Computed values

Compound  Space group  Case  Functional  Remark  Result
4H-SiC  P63mc  vanadium (V, which isn't a vacancy) on Si's site next to interstitial H, 4H polytype, charge 0, spin 1, on the quasi-cubic site of Si, about Cs symmetry, nucleus: Si with 4 C at 1.84 to 1.89 Å, 3.12 Å from the atom with the most spin, mean of 2 alike  PBEsol on HSE06 geometries  the isotropic part lacks core polarization  isotropic hyperfine constant a(²⁹Si) -6.61 MHz; ²⁹Si dipolar hyperfine coupling T (A∥ = a_iso + 2T) -0.59 MHz
C  Fd-3m  Be on C's site next to a vacancy of C, charge -2, spin 1, about C3v symmetry  PBEsol on HSE06 geometries  such values missed their lab check; not corrected for spin contamination  electron spin dipole-dipole part of the fine-structure parameter D 2284 MHz; magnitude of the zero-field splitting parameter E (spin-spin contribution only) 0.00 MHz
gas-phase ligand exchange via proton transfer IrCl3 + (CH3)3CNH2 → Ir((CH3)3CNH)Cl2 + HCl  -  -  PBE0-D3(BJ)//ωB97X-D3(BJ)  the same calculation in ωB97M-V missed its lab check on activation energies; strong spin-orbit coupling is left out  transition-state enthalpy relative to the separated reactants at 298 K for the triplet pathway -20.7 kJ/mol
rearranged configuration of clean monoclinic ZrO2(001) after HF adsorption at 8.4 molecules/nm²  -  reaction HF(g) → HF(surface, split or whole), lateral cell area of 1.07 nm²  r²SCAN+rVV10  not checked against measurements; a rebuilt layer, which a real surface needn't reach  coverage-averaged reaction energy, 0 → this coverage -1.92 eV; mean ΔE_rxn from 5.6 nm⁻² up to this coverage -1.44 eV
molybdenite (MoS2)  P63/mmc, #194  Re-C pair (Re_Mo–C_S), 2H polytype, at the measured lattice, charge 0, Cs symmetry, local vibrational mode: the highest of 3  r²SCAN  -  ¹²C→¹³C isotope shift of the harmonic frequency for the defect's C atom -22.0 cm⁻¹
Ru(0001) with a quarter monolayer of atomic oxygen adsorbed at hcp hollows in a (2×2) arrangement  -  reacted ZnMe2 (split into CH3Zn (on Ru) and CH3 (on Ru)), at a coverage of 0.99/nm²  r²SCAN on r²SCAN+rVV10 geometries  other products may be lower  surface work function in the presence of the adsorbate 5.14 eV
fivefold site of ScF3(100)  -  reaction Sc* + F* + CH3SH(g) → Sc(SCH3)* + HF(g) at a top Sc atom (originally bonded to 5 F), lateral cell area of 1.62 nm²  rev-vdW-DF2//r²SCAN+rVV10  not checked against measurements; includes a rearrangement of the surface  reaction energy of ligand uptake 0.61 eV
a-Si3N4 with coverages of 4.3 nm⁻² for F and 4.3 nm⁻² for NH  -  etch step (*N)3SiF + FNO(g) → (*N)2SiF2 + *N(NO) (FNO breaking the Si-N back bond), Si site with initial bond lengths Si-F 1.58 Å and Si-N 1.73, 1.77, 1.80 Å, breaking the 1.77 Å bond, 1.16 nm² cell  rev-vdW-DF2//r²SCAN+rVV10  not checked against measurements; one patch of a glass that a learned potential made; one site of one small amorphous model; the surface is metastable, as it has a lower form  energy of adsorption before reaction (negative = favourable) -0.43 eV; energy of reaction from isolated reactants to product at the most favorable site sampled -1.35 eV
zincblende BN  -  Fe at an interstitial site (Fe_i), q = +1, S = 1/2, n_def = 1 × 10²⁰ cm⁻³, no scattering by free electrons or holes  HSE06 (partly with r²SCAN force constants) + T-matrix and Boltzmann transport  the same calculation in r2SCAN missed its lab check on dopants that give free carriers; the defect's scattering is probably a little low; leaves out scattering by the defect's spin or reorientation; from a small supercell, whose images affect the defect strongly; rough, as a distortion around the defect is nearly unstable  lattice thermal conductivity at 300 K with defect scattering from force-constant changes only (defect mass neglected) 225 W/mK
hydroxylated α-cristobalite SiO2(101) (single silanols, 4.9 OH/nm²)  -  band of the antisymmetric C-H stretch of CH3 bonded to C (6 modes per cell) at the reacting site after the step O-HfCl3* + tBuOH → O-HfCl2(OtBu)* + HCl (earlier: HfCl4 binds at O-H and loses Cl as HCl), lateral cell size 1.6 nm²  r²SCAN+rVV10  such values missed their lab check in r2SCAN+rVV10; the product may have lower forms  intensity-weighted harmonic frequency ΣI_iω_i/ΣI_i 3100 cm⁻¹; 0→1 transition wavenumber (Morse oscillator estimate) 2973 cm⁻¹; harmonic wavenumber after deuteration (H → D) 2296 cm⁻¹
amorphous In-Zn oxide (In:Zn = 1:5)  -  12 In atoms, defect-free, quenched sample 3  r²SCAN  such values missed their lab check, which had only other elements; a learned potential made the glass  average absolute nuclear quadrupole coupling constant C_Q of ¹¹⁵In across all sites 187 MHz; mean absolute value of C_Q (e²qQ/h) for ¹¹⁵In in the 6 InO5 polyhedra 206 MHz; mean absolute value of C_Q (e²qQ/h) for ¹¹⁵In in the 6 InO6 polyhedra 167 MHz
thermal ALD cycle Ni(CO)4 / purge / N2H4 / purge for Ni on Ni(111)  -  doses: 10 Pa for 2 s then 100 Pa for 10 s, with 5 s purges  a mean-field microkinetic model on optB88-vdW//rev-vdW-DF2 (worse than guessing on published processes)  this model missed its lab check; the model has no sink for the precursor's carbon, so any that stays limits growth; saturation is unsure, as dense layers rebuild the surface; unlimited, CVD-like growth from an endless supply of gas, with solid Ni3N (which is unstable to its elements at 300 °C, and so stands for an impure film) favoured  net Ni GPC at 100 °C 10 atoms/nm²; net Ni GPC at 200 °C 5400 atoms/nm²; net Ni GPC at 300 °C 160000 atoms/nm²